N on O's site next to Si on La's site in hexagonal La2O3 (P-3m1) (charge -1, spin 1/2, on the O site with 4 La at a mean 2.39 Å, about C1 symmetry, nucleus: La with 7 O at 2.40 to 2.91 Å, 3.81 Å from the atom with the most spin) was studied in DFT-HSE06 (remark: this charge is never the stable one; the cell is far too small for this state; the isotropic part lacks core polarization), where its lanthanum-139 principal hyperfine constant closest to zero equals 22.0 MHz, its intermediate-magnitude principal value of the ¹³⁹La hyperfine tensor equals 23.0 MHz and its eigenvalue of the ¹³⁹La hyperfine interaction tensor with the largest absolute value equals 53.6 MHz.

The etch step (*Ge)2(*SiH)Ge• + CHF3(g) → (*Ge)2(*SiH)GeF + CHF2(g) (the dangling bond taking F from CHF3) on dimerized Si0.5Ge0.5(100)-(2×1) with all dimer atoms singly capped by hydrogen (1.22 nm² cell) was studied in rev-vdW-DF2//r2SCAN+rVV10 (remark: not checked against measurements; one random arrangement of the alloy), where its ΔE_ads prior to reaction (< 0 when bound) equals -0.18 eV, its relative energy of the separated products (separated reactants = 0) equals 0.66 eV, its reaction energy before product desorption (relative to isolated reactants) equals 0.49 eV and its E_des of the gaseous product equals 0.17 eV.

Within DFT-r2SCAN, a niobium–oxygen defect pair (Nb_{W}–O_{Se}) in 2H-WSe2 (P63/mmc, #194) (2H polytype, at the measured lattice, charge -1, Cs symmetry) is found to have a ⟨d(O–W)⟩ over 2 W neighbors of the defect O of 2.056 Å and a total magnetic moment (spin contribution) of 0 Bohr magnetons.

Within transition-state theory on rev-vdW-DF2//r2SCAN+rVV10, the reaction Cl* + H* → HCl (ligand's removal by adsorbed hydrogen; following HCl → Cl* + H*) on clean aluminum (111) surface (1.10 nm² cell) (remark: not checked against measurements) is found to have a log10 k (k in s⁻¹) at 100 °C of -2.0, a log10 k (k in s⁻¹) at 200 °C of 1.2, a log10 k (k in s⁻¹) at 300 °C of 3.4 and a log10 k (k in s⁻¹) at 400 °C of 4.8.

the reaction MeCpH* → (MeCp)* + H* on Si-terminated HfSi(210) (axes b < c < a) (MeCpH: 1-methylcyclopentadiene) was studied in harmonic transition-state theory on RPBE//rev-vdW-DF2 (remark: the saddle is mainly another motion than the bond's breaking; the reactant is unbound in this method, so this means little), where its log₁₀ of the forward rate constant kf (s⁻¹) at 200 °C equals 8.9, its log₁₀ of the forward rate constant kf (s⁻¹) at 300 °C equals 9.7 and its log₁₀ of the forward rate constant kf (s⁻¹) at 400 °C equals 10.2.

single-layer α-In2Se3-structured In2SeTe2 with atomic planes Se/In/Te/In/Te from the bottom up (the polar form is the one with its fourfold metal below, lowest form kept from a search in a 1×2 cell, on the polar form's lattice, space group P1) was studied in r2SCAN+rVV10 (remark: not checked against measurements; rough, as the gap is nearly or fully closed; only roughly relaxed, and may have returned to the polar or another known form), where its ΔE relative to the polar phase equals 1.00 meV per 5-atom cell, its magnitude of ΔV across it equals 0.23 V and its out-of-plane distance Δz between the two surface atomic planes equals 7.02 Å.

Within HSE06-D3(BJ)//r2SCAN+rVV10, the reaction In(CH3)3(g) + H* → In(CH3)2* + CH4(g) (exchange with a surface group; the molecule's C atom bonds to the surface group's H atom, and the rest of the molecule stays on the surface) at a surface In atom on hydrogen-covered InN(0001) (H on three top atoms in four, 1.30 nm² cell) (remark: not checked against measurements; a carrier lies partly on the slab's underside; other bonds change too) is found to have an activation energy relative to the initial point of the path of 1.67 eV and a TS energy vs. separated reactants of -0.02 eV.

Within r2SCAN+rVV10, a C atom (bonded to 2 H and 2 C; C-C 1.52 to 1.54 Å) of intact adsorbed (benzene)(1,3-cyclohexadiene)ruthenium on dehydrated amorphous SiO2 with strained, exposed Si sites and 1.4 free OH/nm² (coverage 0.69 per nm²) (remark: one small patch, and a learned potential made the glass; the surface is metastable, as it has a lower form) is found to have an internuclear distance of the carbon-hydrogen bond of 1.09 Å and a z coordinate relative to the highest non-hydrogen atom of the slab without adsorbate of 0.8 Å.